Simulation summary

With DFT (PBE), we obtain for cadmium substituting for aluminum (next to 1 N) in Al3N2P (P3m1) (8.33% Cd doping) a density of electronic states g(E) within roughly 0.4 eV on either side of the Fermi level of 0.140 states/eV per atom.